First-principles data

1. PtCoFe$_{6}$ [P4/mmm, no. 123]: GGA-PBE density of states within about 0.2 eV of the Fermi level 0.603 states/eV per atom, spin polarisation near the Fermi level -44.74 %, largest spin moment on one atom 2.754 μB
2. LaTe$_{2}$ [Pa-3, no. 205]: r²SCAN+D3(BJ) energy relative to the P4/nmm structure 394.2 meV/atom
3. BiPb$_{2}$Hf$_{2}$Sr$_{2}$ [Cc, no. 9]: GGA-PBE lattice constant a 10.49 Å, lattice constant b 14.47 Å, lattice constant c 6.440 Å, density 8.910 g/cm³, mean distance to the nearest neighbour 3.057 Å, β of the conventional cell 118.2 °
4. SiGeO$_{4}$ [I4$_{1}$md, no. 109], +2% strain along [001], no Poisson relaxation: PET-MAD-S 1.6 (machine-learned potential) lowest optical phonon at the zone centre (negative if imaginary) 213.2 cm⁻¹
5. VAl [P4/mmm]: GGA-PBE volume 14.3 Å³/atom
6. SnIn$_{6}$Au$_{2}$ [P-3m1, no. 164], ordered, space group P3m1, 33% unlike pairs: GGA-PBEsol volume 25.3 Å³/atom
7. NaLiAs2F12 [R-3m], at 1.5 GPa: HSE06@PBE calculated band gap 7.34 eV
8. MoWTe$_{4}$, atomically thin sheet: HSE06 hybrid DFT calculated smallest direct gap 1.631 eV